First-principles data

1. monoclinic Al3B3N4Sb2 (Cm): DFT-LDA formation energy -0.48 eV per atom
2. cubic Na8MnP4 (Fd-3m): GGA-PBE formation energy -0.36 eV per atom
3. tetragonal Sr3HfSn2O9 (P4/mmm): GGA-PBE formation energy -2.58 eV per atom
4. rhombohedral K4PbCS (R3m): r²SCAN (remark: doubtful: it includes the strain energy of another functional's geometry) formation energy -0.07 eV per atom
5. orthorhombic Mo3ReSe8 (Pmm2): GGA-PBEsol (remark: doubtful: it includes the strain energy of another functional's geometry) formation energy -0.58 eV per atom
6. cubic Ni2Ga3Ge (Fd-3m): GGA-PBE formation energy -0.13 eV per atom
7. beta-SnS: rev-vdW-DF2 formation energy -0.59 eV per atom; vs measured: SnS (Pnma): formation enthalpy = -101.8 kJ/mol (298 K)
8. GaAl2BN4 (P1): GGA-PBE (remark: doubtful: the cells may differ in a second way, such as a distortion that only some of them made, so their differences needn't come from the stated change) formation energy -0.95 eV per atom
9. HfTi3Si4 (Pm): RPBE (remark: doubtful: it includes the strain energy of another functional's geometry) formation energy -0.73 eV per atom
10. InPb2NbO6 (P4/mmm): SevenNet-0 (machine-learned potential) formation energy -1.71 eV per atom
11. trigonal HfSSe (P3m1), P3m1 order with 38% unlike pairs: MACE-MPA-0+D3(BJ) (machine-learned potential) formation energy -1.53 eV per atom
12. ThCr2Si2-type BaCo2As2 (I4/mmm): PET-OMat-S (machine-learned potential) formation energy -0.61 eV per atom
13. LiSi2 (P-3m1): RPBE formation energy 0.06 eV per atom
14. monoclinic Mg4HfTiO8 (C2/m): rVV10 (remark: doubtful: it includes the strain energy of another functional's geometry) formation energy -3.12 eV per atom
15. orthorhombic AlPSe4 (I222): r²SCAN+D3(BJ) formation energy -0.46 eV per atom
16. cubic Ba3Ca (Fm-3m): r²SCAN formation energy 0.02 eV per atom